Computed values

Task: estimate the r²SCAN result for WP (tungsten phosphide) [P-6m2].
Answer: formation energy per atom -0.4 eV atom⁻¹

Q: What does PBE give for Ge$_3$N$_8$Sn$_3$ [C2]?
A: The formation energy per atom is 0.2 eV atom⁻¹.

Q: What does PBE+D3 give for Ag$_3$As$_2$Ca$_3$P [P3] (remark: doubtful: it includes the strain energy of another functional's geometry)?
A: The formation energy per atom is -0.9 eV atom⁻¹.

Task: estimate the PBE result for Fe$_3$Ge$_5$Y$_2$ [Ibam].
Answer: formation energy per atom -0.5 eV atom⁻¹

Task: estimate the PBE result for ZrSiC2 [P63mc].
Answer: formation energy per atom 0.0 eV atom⁻¹

Task: estimate the PW91 result for CGe$_2$Pb$_2$Sn [P3m1] (remark: doubtful: it includes the strain energy of another functional's geometry).
Answer: formation energy per atom 0.6 eV atom⁻¹

Task: estimate the PET-MAD-S 1.6 (machine-learned potential) result for F$_2$S$_2$SiSr [Pmn2$_1$] (remark: doubtful: it includes the strain energy of another functional's geometry).
Answer: formation energy per atom -2.2 eV atom⁻¹

Q: What does LDA give for NbFeCo3Cu3 [P-4m2] (remark: doubtful: it includes the strain energy of another functional's geometry)?
A: The formation energy per atom is 0.0 eV atom⁻¹.

Task: estimate the PET-OMat-S (machine-learned potential) result for CuSn$_3$ [P6$_3$/mmc].
Answer: formation energy per atom 0.2 eV atom⁻¹

Task: estimate the PBE result for Cd$_2$Mn$_2$Sn [P-4].
Answer: formation energy per atom 0.4 eV atom⁻¹

Q: What does LDA give for HfO$_6$Sr$_2$Ti [Pmm2] (remark: doubtful: it includes the strain energy of another functional's geometry)?
A: The formation energy per atom is -3.6 eV atom⁻¹.

Q: What does PET-OMat-S (machine-learned potential) give for Hg$_3$Sb [Pmmm]?
A: The formation energy per atom is 0.1 eV atom⁻¹.

Q: What does r²SCAN give for Al$_2$C$_3$Hf$_5$ [R-3m]?
A: The formation energy per atom is -0.9 eV atom⁻¹.

Task: estimate the PBEsol result for CrFeGe [P6$_3$/mmc].
Answer: formation energy per atom 0.1 eV atom⁻¹

When TiH2 (I4/mmm) is measured, the formation enthalpy is -144.3 kJ/mol (298.15 K).
Task: estimate the RPBE result for ε-TiH2 [I4/mmm] (remark: doubtful: it includes the strain energy of another functional's geometry).
Answer: formation energy per atom -0.4 eV atom⁻¹

Q: What does PET-OMat-S (machine-learned potential) give for AlTaC2 [P3m1]?
A: The formation energy per atom is 0.1 eV atom⁻¹.